Calculated properties

(NH₂ + H)/AlN(101̄0) at full coverage (one NH₂ atop each surface Al, one H atop each surface N), band of the symmetric N-H stretch of weakly hydrogen-bonded NH2 bonded to Al (4 modes per cell) at the reacting site before the step N-H* + Hf(NMe2)4 → N-Hf(NMe2)3* + HNMe2, 0.9 nm² cell | r2SCAN+rVV10 (remark: rough for a hydrogen-bonded group) | Morse estimate of the anharmonic vibrational wave number 3281 1/cm
gaseous RuOCl2, name: dichlorooxoruthenium | binary-encounter-Bethe (BEB) theory on Hartree-Fock orbitals with an ωB97M-V threshold (remark: not checked against measurements; Hartree-Fock's electronic state may differ from DFT's; a ground state's spin is unsure) | 100 eV total electron ionisation (EI) cross-section 11.0 Å² | 200 eV total electron ionisation (EI) cross-section 8.98 Å² | 500 eV total electron ionisation (EI) cross-section 5.42 Å² | 1000 eV total electron ionisation (EI) cross-section 3.32 Å²
an adlayer of atomic Ir on Ir(111), 1.03 nm² cell | rev-vdW-DF2 | electron work function at a surface coverage of 1.0 nm⁻² 5.27 eV | mean atoms-in-molecules (Bader) net charge per adsorbate at 1.0 per square nanometre -0.06 e | electron work function at a surface coverage of 15.5 nm⁻² 5.73 eV | mean atoms-in-molecules (Bader) net charge per adsorbate at 15.5 per square nanometre -0.06 e
Rh [Fm-3m], interstitial N, in the lowest form on its migration path | RPBE (remark: the same calculation in PBEsol missed its lab check) | Ω_rel 8.8 Å^3